DFT results

* intermetallic CoGa4 (Im-3m, No. 229), (1 0 0) surface plane, a half layer of Ga termination above Co: r2SCAN local magnetic moment of the topmost Co atoms 0.51 Bohr magnetons
* Ag1 Cd1 Cu1 Se4 Sn1 (I-4, No. 82), cadmium on the silver site (CdAg), in the growth that favours it most: r2SCAN+rVV10 with HSE06 band edges defect formation energy with E_F halfway between the VBM and CBM 0.13 eV
* orthorhombic bismuth chromite, (0 0 1) surface plane, 2 O termination above O, from the bulk band edges: r2SCAN+U electron affinity χ 2.2 eV
* HoHg (Pm-3m), (111) surface, ending in half a plane of Hg over Ho: r2SCAN outward displacement of the outermost Hg atoms relative to the slab centre -0.25 Å
* Cu3PSe3S (Cm), As on Se's site, site 2a at 0.16 0 0.76: r2SCAN with HSE06 band edges acceptor level (0/-) above E_v 0.15 eV, acceptor level (0/-) below E_c 0.97 eV
* alpha-alumina (R-3c, No. 167), chlorine on the oxygen site (ClO): r2SCAN with HSE06 band edges (remark: further charges may be stable) unpaired electron count at charge +1 0.00, unpaired electron count at charge 0 1
* Ta1.5Ru0.5O5 (C2/c), random alloy: r2SCAN formation energy per atom -2.5 eV atom⁻¹
* intermetallic Zr6AuBi (Pm-3, No. 200), (1 0 0) surface plane, a half layer of Zr termination above Zr2Au: r2SCAN workfunction 3.6 eV
* As2 Ba4 Te1 (I41/amd, No. 141), (0 0 1) surface plane, a half layer of Te termination above 2 Ba, from the bulk band edges: r2SCAN+rVV10 electron affinity χ 2.2 eV
* Ru3Al2Si3 (P-1), Si vacancy, site 2i at 0.27 0.03 0.52, in the growth that favours it most: r2SCAN with HSE06 band edges E_f(q = 0, E_F = E_VBM) 1.76 eV, E_f(q = -1, E_F = E_VBM) 1.77 eV, E_f(q = -2, E_F = E_VBM) 1.77 eV, E_f(q = -3, E_F = E_VBM) 1.79 eV, E_f(q = -4, E_F = E_VBM) 1.82 eV
* lanthanum nickel rhodium germanide La2NiRhGe4 (Amm2, No. 38), (0 0 1) surface plane, a half layer of Ge termination above Ge and La: r2SCAN workfunction 5.1 eV
* ordered CdSe0.5S0.5 (P3m1, No. 156), nitrogen on the sulfur site (NS), in the growth that favours it most: r2SCAN+rVV10 with HSE06 band edges E_f(q = +2, E_F = E_VBM) 3.34 eV, E_f(q = 0, E_F = E_VBM) 3.53 eV, E_f(q = -1, E_F = E_VBM) 3.83 eV
* HfFeGa5 (P4/mmm), (112) surface, ending in 2 Ga over HfFeGa: r2SCAN local magnetic moment of the topmost Fe atoms 2.41 Bohr magnetons
* ferroelectric orthorhombic hafnium oxide, (1 0 0) surface plane, O termination above O and Hf, from the bulk band edges: HSE06 ionisation energy 8.8 eV
* ordered CdTe0.75S0.25 (Pmm2, No. 25), vanadium on the cadmium site, site 1b at 0 0.5 0.06: r2SCAN+rVV10 with HSE06 band edges ZPL position for electron capture by a center of charge +1 0.73 eV, lattice relaxation energy for electron capture by the +1 charge state 0.33 eV, mean energy of the phonons coupled to electron capture by a center of charge +1 25 meV, lower limit of the Huang-Rhys parameter for electron capture at q = +1 13.6, configuration-coordinate crossing-point barrier for electron capture by the +1 charge state 0.12 eV, free-to-bound emission peak (radiative electron capture, initial q = +1) 0.40 eV
* titanium tin oxide TiSn9O20 (C2/m, No. 12), titanium vacancy (VTi), in the growth that favours it most: r2SCAN with HSE06 band edges E_f(q = +3, E_F = E_VBM) 5.39 eV, E_f(q = +1, E_F = E_VBM) 7.36 eV, E_f(q = 0, E_F = E_VBM) 8.71 eV, E_f(q = -1, E_F = E_VBM) 10.60 eV, E_f(q = -3, E_F = E_VBM) 14.19 eV, E_f(q = -4, E_F = E_VBM) 16.65 eV
* (BixIr1−x)2Te3 (x = 0.625) (R-3m, No. 166), chemically disordered alloy: r2SCAN+rVV10 average volume per atom 31 Å³ per atom
* CdGeN2 (I-42d), interstitial N, in equilibrium with the phases into which the crystal would decompose: r2SCAN with HSE06 band edges (remark: further charges may be stable) defect formation energy with E_F halfway between the VBM and CBM 3.34 eV
* LiGaSi2O6 clinopyroxene (C2/c, No. 15), gallium vacancy (VGa): r2SCAN with HSE06 band edges (remark: The perfect crystal gains by a distortion that a defect or a carrier set off in another calculation, so it is probably unstable at 0 K, and these numbers are for the undistorted form) ZPL position for electron capture by a center of charge -2 2.94 eV, lattice relaxation energy for electron capture by the -2 charge state 1.38 eV, mean energy of the phonons coupled to electron capture by a center of charge -2 91 meV, lower limit of the Huang-Rhys parameter for electron capture at q = -2 15.2, configuration-coordinate crossing-point barrier for electron capture by the -2 charge state 0.44 eV, free-to-bound emission peak (radiative electron capture, initial q = -2) 1.56 eV
* protactinium rhodium antimonide Pa3Rh3Sb4 (I-43d, No. 220), tellurium on the antimony site (TeSb), in the growth that favours it most: r2SCAN with HSE06 band edges (remark: further charges may be stable) defect formation energy with E_F halfway between the VBM and CBM -0.02 eV
* tetragonal molybdenum monoboride, (0 0 1) surface plane, B termination above Mo: r2SCAN outward displacement of the outermost B atoms relative to the slab centre -0.26 Å
* α-cuprous aluminum tetrachloride, aluminum on the copper site (AlCu): r2SCAN with HSE06 band edges (remark: further charges may be stable) unpaired electron count at charge +2 0.00, unpaired electron count at charge +1 1, unpaired electron count at charge 0 0.00
* intermetallic TaWIr6 (P-6m2, No. 187), (10-11) surface plane, TaIr termination above 2 Ir and, on the other side, WIr termination above 2 Ir: r2SCAN mean specific surface energy 3.45 J/m2, mean direction-averaged surface stress (tensile positive) 3.6 N/m
* Si2.625Fe0.375N4 (P63/m, No. 176), chemically disordered alloy: r2SCAN average Si–N nearest-neighbor distance 1.74 Å, average Fe–N nearest-neighbor distance 1.84 Å